Computed values

HSE06 on r2SCAN geometries gives a Zn atom (bonded to 4 O; 2.82 Å from the defect) at interstitial H (charge -1; as a hydroxyl; nearest metals Zn at 2.4 Å, Zn at 2.5 Å, Zn at 2.8 Å, Zn at 2.8 Å and Zn at 2.8 Å) in amorphous indium-zinc oxide (1:1 In:Zn) (remark: such values missed their lab check; a learned potential made the glass; it may ionize in a larger cell; metals trap two of the electrons, and in HSE06 such forms are almost never as stable as charge +1) a ⁶⁷Zn NMR quadrupolar coupling parameter C_Q of 26.5 MHz.

LAK on r2SCAN geometries gives a Zn atom (bonded to 4 O; 3.72 Å from the defect) at an O vacancy with one H 3.0 Å away (charge -1; as H on metal; the missing O was bonded to 2 Ga and 2 Zn; the metals nearest to the vacant site are Ga at 1.1 Å, Ga at 1.7 Å, Zn at 2.5 Å, Ga at 3.2 Å and Zn at 3.4 Å) in amorphous gallium-zinc oxide (2:1 Ga:Zn) (remark: such values missed their lab check; a learned potential made the glass; metals trap two of the electrons; includes a lasting rearrangement of the glass) a ⁶⁷Zn NMR quadrupolar coupling parameter C_Q of -24.2 MHz.

LAK on r2SCAN geometries gives a Zn atom (bonded to 4 O; 3.11 Å from the defect) at interstitial H (charge -1; as a hydroxyl; nearest metals Zn at 2.2 Å, Zn at 2.4 Å, Zn at 2.5 Å, Zn at 2.5 Å and Zn at 2.6 Å) in amorphous indium-zinc oxide (1:2 In:Zn) (remark: such values missed their lab check; a learned potential made the glass; it may ionize in a larger cell; metals trap two of the electrons, and in HSE06 such forms are almost never as stable as charge +1; includes a lasting rearrangement of the glass) a ⁶⁷Zn NMR quadrupolar coupling parameter C_Q of 41.7 MHz.

r2SCAN with semicore states gives a Zn atom (bonded to 4 O at 1.97 to 2.00 Å) in amorphous In-Ga-Zn-O (In:Ga:Zn = 5:1:3) (defect-free, melt-quenched sample 5) (remark: such values missed their lab check; a learned potential made the glass; the sign means little, as η is near 1) a ⁶⁷Zn NMR quadrupolar coupling parameter C_Q of 18.6 MHz.

HSE06 on r2SCAN geometries gives a Zn atom (bonded to 4 O; 3.41 Å from the defect) at an O vacancy holding two H (charge 0; as two H on metals; the missing O was bonded to 1 In and 3 Zn; nearest metals In at 2.0 Å, Zn at 2.1 Å, Zn at 2.1 Å, Zn at 2.3 Å and In at 3.3 Å) in amorphous indium-zinc oxide (1:3 In:Zn) (remark: such values missed their lab check; a learned potential made the glass) a ⁶⁷Zn NMR quadrupolar coupling parameter C_Q of 9.8 MHz.

LAK on r2SCAN geometries predicts that a Zn atom (bonded to 4 O at 1.83 to 2.25 Å) in amorphous In-Ga-Zn oxide (In:Ga:Zn = 2:1:3) (defect-free, quenched sample 7) (remark: such values missed their lab check; a learned potential made the glass) has a ⁶⁷Zn NMR quadrupolar coupling parameter C_Q of -32.9 MHz.

r²SCAN predicts that a Zn atom (bonded to 4 O; to 5 O without the defect; 3.73 Å from the defect) at interstitial H (charge +1; as a hydroxyl; nearest metals Ga at 2.5 Å, Ga at 2.5 Å, Ga at 2.8 Å, Zn at 3.1 Å and Zn at 3.3 Å) in amorphous Ga-Zn oxide (Ga:Zn = 5:1) (remark: such values missed their lab check; a learned potential made the glass) has a ⁶⁷Zn NMR quadrupolar coupling parameter C_Q of 22.0 MHz and an EFG asymmetry parameter η of 0.68.

HSE06 on r2SCAN geometries predicts that a Zn atom (bonded to 4 O; 3.41 Å from the defect) at an O vacancy (charge +2; the missing O was bonded to 3 In and 1 Ga; nearest metals In at 2.4 Å, In at 2.5 Å, Ga at 2.6 Å, In at 2.8 Å and Zn at 3.4 Å) in amorphous In-Ga-Zn-O (In:Ga:Zn = 5:1:6) (remark: such values missed their lab check; a learned potential made the glass) has a ⁶⁷Zn NMR quadrupolar coupling parameter C_Q of 17.4 MHz.

LAK on r2SCAN geometries gives a Zn atom (bonded to 4 O; 3.40 Å from the defect) at an O vacancy with one H 2.2 Å away (charge -1; as H on metal; the missing O was bonded to 1 In, 1 Ga and 2 Zn; the metals nearest to the vacant site are Zn at 1.4 Å, Ga at 1.5 Å, Zn at 2.0 Å, In at 2.4 Å and Zn at 3.4 Å) in amorphous In-Ga-Zn-O (In:Ga:Zn = 4:2:3) (remark: such values missed their lab check; a learned potential made the glass; it may ionize in a larger cell; metals trap two of the electrons, and in HSE06 such forms are almost never as stable as charge +1) a ⁶⁷Zn NMR quadrupolar coupling parameter C_Q of 8.0 MHz.

LAK on r2SCAN geometries predicts that a Zn atom (bonded to 4 O; 3.75 Å from the defect) at an O vacancy (charge 0; the missing O was bonded to 2 Ga and 1 Zn; nearest metals Ga at 1.3 Å, Ga at 1.5 Å, Zn at 2.6 Å, Zn at 3.1 Å and Zn at 3.1 Å) in amorphous gallium-zinc oxide (1:5 Ga:Zn) (remark: such values missed their lab check; a learned potential made the glass) has a ⁶⁷Zn NMR quadrupolar coupling parameter C_Q of -34.2 MHz.

r2SCAN with semicore states predicts that a Zn atom (bonded to 4 O at 1.93 to 2.08 Å) in amorphous indium-zinc oxide (1:5 In:Zn) (defect-free, melt-quenched sample 4) (remark: such values missed their lab check; a learned potential made the glass; the sign means little, as η is near 1) has a ⁶⁷Zn NMR quadrupolar coupling parameter C_Q of 24.7 MHz.

LAK on r2SCAN geometries predicts that a Zn atom (bonded to 4 O; 3.67 Å from the defect) at an O vacancy holding two H (charge 0; as two H on metals; the missing O was bonded to 1 In and 2 Ga; nearest metals In at 1.9 Å, Ga at 2.0 Å, Ga at 2.5 Å, Ga at 3.2 Å and Ga at 3.6 Å) in amorphous In-Ga-Zn-O (In:Ga:Zn = 2:3:1) (remark: such values missed their lab check; a learned potential made the glass; includes a lasting rearrangement of the glass) has a ⁶⁷Zn NMR quadrupolar coupling parameter C_Q of 20.4 MHz.

LAK on r2SCAN geometries predicts that a Zn atom (bonded to 4 O at 1.84 to 2.24 Å) in amorphous In-Ga-Zn-O (In:Ga:Zn = 1:3:6) (defect-free, melt-quenched sample 8) (remark: such values missed their lab check; a learned potential made the glass) has a ⁶⁷Zn NMR quadrupolar coupling parameter C_Q of -37.3 MHz.

r²SCAN gives a Zn atom (bonded to 4 O; 3.63 Å from the defect) at an O vacancy holding two H (charge 0; as two H on metals; the missing O was bonded to 4 In; nearest metals In at 1.7 Å, In at 2.4 Å, In at 2.4 Å, In at 2.8 Å and Zn at 3.7 Å) in amorphous indium-zinc oxide (2:1 In:Zn) (remark: such values missed their lab check; a learned potential made the glass; includes a lasting rearrangement of the glass) a ⁶⁷Zn NMR quadrupolar coupling parameter C_Q of 29.4 MHz and an EFG asymmetry parameter η of 0.18.

LAK on r2SCAN geometries predicts that a Zn atom (bonded to 4 O; 2.42 Å from the defect) at interstitial H (charge -1; as H on metal; nearest metals In at 1.8 Å, In at 2.0 Å, Zn at 2.4 Å, Zn at 2.7 Å and In at 3.2 Å) in amorphous In-Ga-Zn oxide (In:Ga:Zn = 2:1:2) (remark: such values missed their lab check; a learned potential made the glass; usually not the lowest form at this charge) has a ⁶⁷Zn NMR quadrupolar coupling parameter C_Q of -16.4 MHz.

HSE06 on r2SCAN geometries gives a Zn atom (neighbours O at 1.98, 2.04, 2.11 and 2.14 Å; H at 1.69 Å; nearest metal In at 2.89 Å; 1.69 Å from the defect) at an O vacancy holding one H (charge -1; as H on metal; the missing O was bonded to 3 In and 1 Zn; nearest metals In at 2.1 Å, In at 2.1 Å, In at 2.4 Å, Zn at 2.4 Å and Zn at 3.0 Å) in a-InGaZnO₄ (remark: such values missed their lab check; a learned potential made the glass; it may ionize in a larger cell; metals trap two of the electrons, and in HSE06 such forms are almost never as stable as charge +1) a ⁶⁷Zn NMR quadrupolar coupling parameter C_Q of 13.3 MHz and an EFG asymmetry parameter η of 0.83.

r²SCAN gives a Zn atom (bonded to 4 O; 3.76 Å from the defect) at interstitial H (charge -1; as H on metal; nearest metals In at 1.8 Å, In at 1.9 Å, Zn at 3.0 Å, In at 3.2 Å and Ga at 3.2 Å) in amorphous In-Ga-Zn-O (In:Ga:Zn = 3:2:1) (remark: such values missed their lab check; a learned potential made the glass; usually not the lowest form at this charge; includes a lasting rearrangement of the glass) a ⁶⁷Zn NMR quadrupolar coupling parameter C_Q of 43.4 MHz and an EFG asymmetry parameter η of 0.49.

HSE06 on r2SCAN geometries predicts that a Zn atom (bonded to 5 O; 3.04 Å from the defect) at an O vacancy holding one H (charge +1; as H on metal; the missing O was bonded to 1 In, 1 Ga and 1 Zn; nearest metals Ga at 1.8 Å, Zn at 2.3 Å, In at 2.6 Å, Ga at 3.2 Å and Zn at 3.3 Å) in amorphous In-Ga-Zn oxide (In:Ga:Zn = 1:2:1) (remark: such values missed their lab check; a learned potential made the glass) has a ⁶⁷Zn NMR quadrupolar coupling parameter C_Q of 21.4 MHz.

r2SCAN with semicore states gives a Zn atom (bonded to 4 O at 1.89 to 2.10 Å) in amorphous In-Ga-Zn-O (In:Ga:Zn = 3:1:1) (defect-free, melt-quenched sample 5) (remark: such values missed their lab check; a learned potential made the glass; the sign means little, as η is near 1) a ⁶⁷Zn NMR quadrupolar coupling parameter C_Q of 32.5 MHz.

LAK on r2SCAN geometries gives a Zn atom (bonded to 5 O; 3.68 Å from the defect) at an O vacancy holding one H (charge -1; as H on metal; the missing O was bonded to 3 Ga and 1 Zn; nearest metals Ga at 1.5 Å, Ga at 1.8 Å, Zn at 2.2 Å, Ga at 2.4 Å and Zn at 3.4 Å) in amorphous In-Ga-Zn-O (In:Ga:Zn = 1:4:1) (remark: such values missed their lab check; a learned potential made the glass; it may ionize in a larger cell; metals trap two of the electrons, and in HSE06 such forms are almost never as stable as charge +1) a ⁶⁷Zn NMR quadrupolar coupling parameter C_Q of 18.9 MHz.

r²SCAN predicts that a Zn atom (bonded to 4 O; to 3 O without the defect; 3.58 Å from the defect) at an O vacancy holding one H (charge -1; as H on metal; the missing O was bonded to 2 Ga and 1 Zn; nearest metals Ga at 1.2 Å, Ga at 1.7 Å, Zn at 2.7 Å, Ga at 3.5 Å and Zn at 3.6 Å) in amorphous Ga-Zn oxide (Ga:Zn = 1:1) (remark: such values missed their lab check; a learned potential made the glass; metals trap two of the electrons) has a ⁶⁷Zn NMR quadrupolar coupling parameter C_Q of -26.7 MHz and an EFG asymmetry parameter η of 0.81.

HSE06 on r2SCAN geometries predicts that a Zn atom (bonded to 4 O; 3.34 Å from the defect) at an O vacancy (charge 0; the missing O was bonded to 1 In and 2 Ga; nearest metals Ga at 1.1 Å, Ga at 1.7 Å, In at 2.6 Å, In at 3.0 Å and Zn at 3.3 Å) in amorphous In-Ga-Zn-O (In:Ga:Zn = 2:1:1) (remark: such values missed their lab check; a learned potential made the glass) has a ⁶⁷Zn NMR quadrupolar coupling parameter C_Q of -18.8 MHz.

LAK on r2SCAN geometries gives a Zn atom (bonded to 4 O; 3.38 Å from the defect) at an O vacancy holding two H (charge +2; as one H on metal and a hydroxyl; the missing O was bonded to 1 Ga and 3 Zn; nearest metals Ga at 1.7 Å, Zn at 2.1 Å, Zn at 2.3 Å, Zn at 2.9 Å and Ga at 3.4 Å) in amorphous gallium-zinc oxide (1:2 Ga:Zn) (remark: such values missed their lab check; a learned potential made the glass) a ⁶⁷Zn NMR quadrupolar coupling parameter C_Q of 21.1 MHz.

r²SCAN gives a Zn atom (bonded to 5 O; 2.34 Å from the defect) at interstitial H (charge +1; as a hydroxyl; nearest metals Zn at 2.3 Å, In at 2.6 Å, Ga at 2.8 Å, Zn at 2.9 Å and Ga at 2.9 Å) in amorphous In-Ga-Zn-O (In:Ga:Zn = 1:3:2) (remark: such values missed their lab check; a learned potential made the glass; includes a lasting rearrangement of the glass) a ⁶⁷Zn NMR quadrupolar coupling parameter C_Q of 16.6 MHz and an EFG asymmetry parameter η of 0.53.